Calculated properties

Crystal & Space group & System & Method & Remark & Result \\
\hline
H_i defect in amorphous In-Ga-Zn oxide, cation ratio In:Ga:Zn = 3:2:1 & - & charge +1, as a hydroxyl whose O is bonded to Ga at 1.90 Å, Zn at 2.00 Å, with the next O 1.67 Å from H & r2SCAN meta-GGA & a learned potential made the glass; this method's wavenumbers just missed their lab check & harmonic O–H bond-stretching wavenumber 3024 cm-1; d_O-H 1.000 Å; Q_B(H) 0.62 e \\
an adlayer of PF3 on Si-terminated Mo5Si3(110) & - & 1.01 nm² cell & RPBE//rev-vdW-DF2 & not checked against measurements & average adsorption energy per adsorbate at a coverage of 1.0 nm⁻² (negative if bound) -0.61 eV; average adsorption energy per adsorbate at a coverage of 2.0 nm⁻² (negative if bound) -0.59 eV; average adsorption energy per adsorbate at a coverage of 3.0 nm⁻² (negative if bound) -0.55 eV; average adsorption energy per adsorbate at a coverage of 4.0 nm⁻² (negative if bound) -0.30 eV \\
trigonal Nb2N (niobium subnitride) & P-31m & migration of the H interstitial & r2SCAN+rVV10 on rescaled r2SCAN geometries & not checked against measurements; reaching this path from the most stable site may cost more & migration energy E_m within the (001) plane excluding ZPE 0.54 eV; E_m in the (001) plane (incl. r2SCAN ZPE) 0.61 eV \\
α-cristobalite SiO2 (101) with silanol number α_OH = 4.9 nm⁻² (single silanols) & - & surface O atom (bonded to Si, and to Al of the adsorbate; 0.3 Å below the adsorbate-free surface's top heavy atom) beside the adsorbed product of the step O-AlMe2* + NH3 → O-AlMe(NH2)* + CH4 (earlier: AlMe3 monomer binds at O-H and loses Me as CH4), coverage 0.61 per nm² & r2SCAN+rVV10 & the product may have lower forms & oxygen–silicon bond length 1.59 Å; O–Al bond length to the adsorbate 1.73 Å \\